First-principles data

transition-state theory on rev-vdW-DF2//r2SCAN+rVV10 predicts that the reaction O-[C5H13O2Si]* + HfCp(NMe2)3 → O-Hf(C5H5)(NMe2)2* + [C5H13O2Si]NMe2 (HfCp(NMe2)3 = (cyclopentadienyl)tris(dimethylamido)hafnium) at a full inhibitor layer of trimethoxy(propyl)silane (bound by Si(nPr)(OMe)3 + H* → SiC5H13O2* + CH4O; 2.8 per nm²) on amorphous SiO2 with 4.1 OH per nm² (1.45 nm² cell, gas at 10 Pa) (remark: not checked against measurements; from a constrained structure, not a true saddle; one patch of a glass that a learned potential made; the slab has a lower form; with estimated vibrations) has a log10 of the rate constant of the reaction from the adsorbed state in s⁻¹ (250 °C) of -34.4.

transition-state theory on ωB97M-V//r2SCAN+rVV10 predicts that the reaction N-H* + HfCpCl3 → N-Hf(C5H5)Cl2* + HCl (HfCpCl3 = trichloro(cyclopentadienyl)hafnium) at a full inhibitor layer of acetic acid (bound by AcOH + NH2* → C2H3O2* + NH3; 4.3 per nm²) on amorphous Si₃N₄ with surface densities of 4.3 NH₂ and 4.3 NH per nm² (in-plane cell area 1.16 nm², pressure of the gas 10 Pa) (remark: not checked against measurements; its edge-sharing tetrahedra may be unusually reactive; one patch of a glass that a learned potential made; the slab has a lower form; with estimated vibrations) has a log10 of the rate constant of the reaction from the adsorbed state in s⁻¹ (250 °C) of -5.1.